Simulation summary

* Cd6MgHg5S6Te6 (P31m): r2SCAN+D4 (remark: doubtful: it includes the strain energy of another functional's geometry) energy of mixing from CdHgSTe and CdMgSTe in the P3m1 structure 17.24 meV/atom